Simulation summary

We ran CCSD(T)//ωB97X-D3(BJ) on the gas-phase dissociation SiH3(StBu) → SiH3 + StBu (remark: not checked against measurements) and found that its bond strength (BDE, 0 K) is 3.60 eV.
We ran DFT-r2SCAN on cubic Ir (Fm-3m, no. 225) ([100] tensile test at a constant confining pressure of 4 GPa, other stresses relaxed, stress and strain measured from the hydrostatically compressed state) and found that its spacing of the Ir-Ir neighbours stretched most by the load at 0% strain in tension is 2.708 Å, its spacing of the Ir-Ir neighbours stretched most by the load at 1% strain in tension is 2.718 Å, its spacing of the Ir-Ir neighbours stretched most by the load at 2.5% strain in tension is 2.734 Å, its spacing of the Ir-Ir neighbours stretched most by the load at 5% strain in tension is 2.760 Å, its spacing of the Ir-Ir neighbours stretched most by the load at 7.5% strain in tension is 2.789 Å and its spacing of the Ir-Ir neighbours stretched most by the load at 10% strain in tension is 2.817 Å.
We ran DLPNO-CCSD(T)/CBS//B3LYP-D4 plus ωB97M-V/SMD solvation on the aqueous cleavage of the Si-O bond of SiF3-OH by water (3 further explicit waters, in pure water, associative path) (remark: this method missed its lab check) and found that its activation free energy at 25 °C (largest rise from the reactants or any earlier minimum) is 25.9 kJ/mol and its base-10 logarithm of the per-bond Eyring rate (s⁻¹) in neat water at 25 °C is 8.3.
When one H atom captured by the Ti monovacancy in hexagonal Ti2AlN (P63/mmc, no. 194) is calculated with RPBE on rescaled r2SCAN geometries (remark: not checked against measurements), the log₁₀ c_v for 50% H trapping at 100 °C (c_v in vacancies per host atom) is -5.5, the log₁₀ c_v for 50% H trapping at 400 °C (c_v in vacancies per host atom) is -3.2 and the log₁₀ c_v for 50% H trapping at 800 °C (c_v in vacancies per host atom) is -2.1.
When a Ga atom (bonded to 4 O; 2.78 Å from the defect) at interstitial H (charge -1; as H on metal; nearest metals Ga at 1.6 Å, Ga at 2.2 Å, In at 2.2 Å, Ga at 2.8 Å and Zn at 3.0 Å) in a-InGaZnO4 (cooling rate 270 K/ps) is calculated with HSE06 on r2SCAN geometries (remark: such values missed their lab check; a learned potential made the glass; usually not the lowest form at this charge; the sign means little, as η is near 1), the C_Q(⁷¹Ga) is -14.7 MHz.
When a C atom (in C4H12NOSi; bonded to 3 H and C; one of 2 alike) of the adsorbed product of the step O-SiH2(NEt2)* + N2O → O-SiH(NEt2)(OH)* + N2 (earlier: SiH2(NEt2)2 binds at O-H and loses NEt2 as HNEt2) on OH-terminated α-cristobalite SiO2(101) bearing 4.9 single Si–OH groups per square nanometer (surface coverage 0.61 nm⁻²) is calculated with HSE06 ΔSCF on r2SCAN+rVV10 geometries (remark: its lab check passed, but had no case like this; the product may have lower forms), the BE(C 1s) relative to E_vac of the surface prior to adsorption (single-line experimental calibration) is 290.27 eV.
When PF2/RuSi(110) (CsCl-type, Ru/Si-terminated) is calculated with RPBE//rev-vdW-DF2 (remark: the same calculation in rev-vdW-DF2 missed its lab check), the energy of formation from HF(g), PH3(g) and H2(g) is -1.33 eV.
We ran r2SCAN+rVV10 on Ni substitutional at the Mo site of freestanding single-layer 2H-MoSe2 (remark: such values missed their lab check) and found that its transition level ε(-/2-) measured from the VBM is 1.89 eV, its transition level ε(-/2-) measured down from the CBM is -0.32 eV and its position of the -1/-2 defect transition level relative to E_vac is -3.69 eV.
When the reaction HfCl4 → HfCl3* + Cl* at a full inhibitor layer of dichlorodimethylsilane (bound by SiMe2Cl2 → SiC2H6* + 2 Cl*; 2.0 per nm²) on bare W(110) (1.48 nm² cell, gas at 10 Pa) is calculated with transition-state theory on optB88-vdW//r2SCAN+rVV10 (remark: not checked against measurements; from a constrained structure, not a true saddle; the inhibitors move aside, over an unknown barrier; the product can fall back, so it assumes a further step that takes 1 s; with estimated vibrations), the log10 of the net rate per site in s⁻¹ at 150 °C, ignoring competing reactions is -4.8, the log10 of the net rate per site in s⁻¹ at 250 °C, ignoring competing reactions is -6.5 and the log10 of the net rate per site in s⁻¹ at 350 °C, ignoring competing reactions is -7.7.
We ran scalar-relativistic ωB97M-V on a single gas-phase pair of neutral Cr and Te atoms (pair energy minus the sum of the isolated-atom energies, lowest state found) (remark: not checked against measurements) and found that its energy relative to the separated atoms at R = 0.7 Å is 633.4 eV, its energy relative to the separated atoms at R = 0.8 Å is 396.0 eV, its energy relative to the separated atoms at R = 0.9 Å is 258.7 eV, its energy relative to the separated atoms at R = 1 Å is 170.8 eV, its energy relative to the separated atoms at R = 1.1 Å is 112.3 eV and its energy relative to the separated atoms at R = 1.2 Å is 73.65 eV.
When MgO (rock salt) ((001) epilayer, biaxial strain +1%, SG I4/mmm, pseudocubic a ≤ b, single domain, T = 0 K, const. strain) is calculated with DFT-PBEsol (remark: not checked against measurements; r2SCAN+rVV10 misses the rise in permittivity seen in real (Be,Mg)O films), the large-signal ε_r (E ⊥ film plane, ±1 MV/cm) is 9.23, the induced out-of-plane polarisation at a field of 1 MV/cm is 0.73 μC/cm2 and the out-of-plane energy storage density at 1 MV/cm is 0.36 J/cm³.
When the reaction Si-O + HBr → Si-Br + H-O of one molecule with one Si-O bond in organosilicate glass (SiCOH) with one methyl group to each Si (modelled as Si22C22O33H66) (at one 1.64 Å bond picked for a low transition state, with the attacked Si bonded to O at 1.62, O at 1.64, O at 1.65 and C at 1.84 Å, and the leaving O to 2 Si at an angle of 127° to the bond, before the molecule comes) is calculated with r2SCAN+rVV10 (remark: the glass is a bond-switching model), the q_Bader(attacked Si) is 3.14 e and the QTAIM charge of the leaving O atom is -1.64 e.